Q: What does r2SCAN on HSE06 geometries give for a Se-vacancy complex (VSi–SeSi) in Si (charge 0, spin 1, about C3v symmetry, nucleus: Se with 3 Si at 2.43 Å, part of the defect, 3.71 Å from the atom with the most spin) (remark: the ground state is unsure)?
A: The N↑ − N↓ in the atom's Voronoi cell is 0.018 electrons.